First-principles data

Formula; Space group; Method; Result
platinum digermanide (PtGe2); Fm-3m; r2SCAN; "share of sunlight that a flat surface absorbs 39 %; plasmonic quality −ε1/ε2 at 800 nm 0.19; reflectance at 800 nm 59 %; transmittance of daylight through a film 10 nm thick 20 %; contrast of the reflectance between polarisations at 800 nm 0 points; ratio of the second-greatest to the greatest of the three principal plasma energies 1"
platinum cobalt oxide (CoPtO2); R-3m; r2SCAN; "share of sunlight that a flat surface absorbs 48 %; plasmonic quality −ε1/ε2 at 633 nm 0.00; reflectance at 633 nm 44 %; transmittance of daylight through a film 10 nm thick 29 %; contrast of the reflectance between polarisations at 633 nm 13 points; mean ε2 of the transitions between bands from 800 to 2500 nm 9.9"
LiPtGa2; Fm-3m; r2SCAN; "share of sunlight that a flat surface absorbs 33 %; plasmonic quality −ε1/ε2 at 633 nm 0.61; reflectance at 633 nm 58 %; transmittance of daylight through a film 10 nm thick 42 %; contrast of the reflectance between polarisations at 633 nm 0 points; ratio of the second-greatest to the greatest of the three principal plasma energies 1"
TlGaSe; P-3m1; r2SCAN; "share of sunlight that a flat surface absorbs 53 %; transmittance of daylight through a film 200 nm thick 0.0 %; reflectance at 633 nm 55 %; plasmonic quality −ε1/ε2 at 633 nm 0.60; contrast of the reflectance between polarisations at 633 nm 17 points"
Sc2Ru6C; Fm-3m; r2SCAN; "share of sunlight that a flat surface absorbs 35 %; plasmonic quality −ε1/ε2 at 633 nm 0.00; reflectance at 633 nm 58 %; transmittance of daylight through a film 10 nm thick 19 %; contrast of the reflectance between polarisations at 633 nm 0 points; mean ε2 of the transitions between bands from 800 to 2500 nm 57.9"
Lu3BeB5; P-62m; r2SCAN; "share of sunlight that a flat surface absorbs 47 %; plasmonic quality −ε1/ε2 at 633 nm 0.16; reflectance at 633 nm 48 %"
Li2PtTe; F-43m; r²SCAN+rVV10; share of sunlight that a flat surface absorbs 63 %
CaIn2Sn; I4/mmm; r2SCAN; "share of sunlight that a flat surface absorbs 24 %; plasmonic quality −ε1/ε2 at 532 nm 0.99; reflectance at 532 nm 75 %; transmittance of daylight through a film 10 nm thick 16 %; contrast of the reflectance between polarisations at 532 nm 11 points"
Hf2NbTe2; I4/mmm; r2SCAN; "share of sunlight that a flat surface absorbs 56 %; plasmonic quality −ε1/ε2 at 633 nm 0.00; reflectance at 633 nm 39 %; transmittance of daylight through a film 10 nm thick 34 %"
Ta2WB6; P6/mmm; r2SCAN; "share of sunlight that a flat surface absorbs 21 %; plasmonic quality −ε1/ε2 at 633 nm 0.80; reflectance at 633 nm 73 %; transmittance of daylight through a film 10 nm thick 16 %"
CaNb2B6; P6/mmm; r2SCAN; "share of sunlight that a flat surface absorbs 43 %; plasmonic quality −ε1/ε2 at 800 nm 0.00; reflectance at 800 nm 51 %; transmittance of daylight through a film 10 nm thick 23 %; contrast of the reflectance between polarisations at 800 nm 7 points"
beta-zirconium diantimonide; -; r²SCAN+rVV10; "share of sunlight that a flat surface absorbs 47 %; plasmonic quality −ε1/ε2 at 532 nm 0.00; reflectance at 532 nm 52 %; transmittance of daylight through a film 10 nm thick 17 %"
Sr3PdGa5; P-62m; r2SCAN; "share of sunlight that a flat surface absorbs 43 %; plasmonic quality −ε1/ε2 at 633 nm 0.67; reflectance at 633 nm 64 %; transmittance of daylight through a film 10 nm thick 46 %; contrast of the reflectance between polarisations at 633 nm 34 points; mean ε2 of the transitions between bands from 800 to 2500 nm 24.2"
LuAl2B6; P6/mmm; r2SCAN; "share of sunlight that a flat surface absorbs 46 %; plasmonic quality −ε1/ε2 at 633 nm 0.32; reflectance at 633 nm 51 %"
Sr2HgN; P-3m1; r²SCAN+rVV10; "share of sunlight that a flat surface absorbs 56 %; plasmonic quality −ε1/ε2 at 1550 nm 1.15; reflectance at 1550 nm 55 %; transmittance of daylight through a film 10 nm thick 43 %; contrast of the reflectance between polarisations at 1550 nm 70 points; ratio of the second-greatest to the greatest of the three principal plasma energies 1"
KPt2Al2; I4/mmm; r²SCAN+rVV10; "share of sunlight that a flat surface absorbs 35 %; ratio of the second-greatest to the greatest of the three principal plasma energies 1; mean absorption of a small sphere in water from 400 to 700 nm 26.6 μm² per μm³"
ThAl2; P6/mmm; r2SCAN; "share of sunlight that a flat surface absorbs 39 %; plasmonic quality −ε1/ε2 at 800 nm 0.00; reflectance at 800 nm 60 %; transmittance of daylight through a film 10 nm thick 20 %"
Hf3CN2; P-3m1; r2SCAN; "share of sunlight that a flat surface absorbs 24 %; plasmonic quality −ε1/ε2 at 800 nm 7.11; reflectance at 800 nm 94 %; transmittance of daylight through a film 10 nm thick 76 %; contrast of the reflectance between polarisations at 800 nm 0 points; ratio of the second-greatest to the greatest of the three principal plasma energies 1"
1T-titanium(IV) telluride; P-3m1; r²SCAN+rVV10; "share of sunlight that a flat surface absorbs 55 %; plasmonic quality −ε1/ε2 at 633 nm 0.00; reflectance at 633 nm 33 %; transmittance of daylight through a film 10 nm thick 44 %; contrast of the reflectance between polarisations at 633 nm 0 points; mean ε2 of the transitions between bands from 800 to 2500 nm 21.7"
tetragonal BaNi2As2; I4/mmm; r²SCAN+rVV10; "share of sunlight that a flat surface absorbs 48 %; plasmonic quality −ε1/ε2 at 633 nm 0.00; reflectance at 633 nm 41 %"
KRu2Ge2; Fddd; r2SCAN; "share of sunlight that a flat surface absorbs 53 %; plasmonic quality −ε1/ε2 at 633 nm 0.00; reflectance at 633 nm 42 %; transmittance of daylight through a film 10 nm thick 34 %; contrast of the reflectance between polarisations at 633 nm 14 points; mean ε2 of the transitions between bands from 800 to 2500 nm 20.7"
Mg6Ir7Al16; Fm-3m; r2SCAN; "share of sunlight that a flat surface absorbs 41 %; plasmonic quality −ε1/ε2 at 633 nm 0.19; reflectance at 633 nm 51 %; transmittance of daylight through a film 10 nm thick 32 %; contrast of the reflectance between polarisations at 633 nm 0 points; ratio of the second-greatest to the greatest of the three principal plasma energies 1"
In2SbTe; P4/mmm; r²SCAN+rVV10; "share of sunlight that a flat surface absorbs 39 %; plasmonic quality −ε1/ε2 at 800 nm 0.00"
Hf2Se; P63/mmc; r²SCAN+rVV10; "share of sunlight that a flat surface absorbs 55 %; plasmonic quality −ε1/ε2 at 633 nm 0.00; reflectance at 633 nm 45 %; share of daylight that a film 10 nm thick passes 24 %"
hafnium tritelluride (HfTe3); P21/m; r²SCAN+rVV10; "share of sunlight that a flat surface absorbs 57 %; plasmonic quality −ε1/ε2 at 633 nm 0.00; reflectance at 633 nm 41 %"
PdSb2; Pa-3; r2SCAN; "share of sunlight that a flat surface absorbs 38 %; plasmonic quality −ε1/ε2 at 555 nm 0.00; reflectance at 555 nm 64 %; transmittance of daylight through a film 10 nm thick 13 %; contrast of the reflectance between polarisations at 555 nm 0 points"
ThTe; Pm-3m; r2SCAN; "share of sunlight that a flat surface absorbs 51 %; plasmonic quality −ε1/ε2 at 633 nm 0.00; reflectance at 633 nm 43 %; transmittance of daylight through a film 10 nm thick 46 %"
ScSn; I41/amd; r2SCAN; "share of sunlight that a flat surface absorbs 51 %; plasmonic quality −ε1/ε2 at 633 nm 0.00; reflectance at 633 nm 49 %; transmittance of daylight through a film 10 nm thick 27 %; contrast of the reflectance between polarisations at 633 nm 7 points; ratio of the second-greatest to the greatest of the three principal plasma energies 1"
A15 trimolybdenum silicide; Pm-3n; r2SCAN; "share of sunlight that a flat surface absorbs 37 %; plasmonic quality −ε1/ε2 at 633 nm 0.00; reflectance at 633 nm 59 %; contrast of the reflectance between polarisations at 633 nm 0 points; ratio of the second-greatest to the greatest of the three principal plasma energies 1"
LiCuAl2; Cmmm; r2SCAN; "share of sunlight that a flat surface absorbs 34 %; plasmonic quality −ε1/ε2 at 300 nm 1.15; reflectance at 300 nm 67 %; transmittance of daylight through a film 10 nm thick 15 %; contrast of the reflectance between polarisations at 300 nm 6 points; ratio of the second-greatest to the greatest of the three principal plasma energies 0.97"
LiAl3; I4/mmm; r2SCAN; "share of sunlight that a flat surface absorbs 20 %; plasmonic quality −ε1/ε2 at 250 nm 3.32; reflectance at 250 nm 83 %; transmittance of daylight through a film 10 nm thick 8 %; contrast of the reflectance between polarisations at 250 nm 0 points"
Sc2RhBr2; P-3m1; r²SCAN+rVV10; "share of sunlight that a flat surface absorbs 63 %; plasmonic quality −ε1/ε2 at 633 nm 0.00; reflectance at 633 nm 28 %; contrast of the reflectance between polarisations at 633 nm 12 points"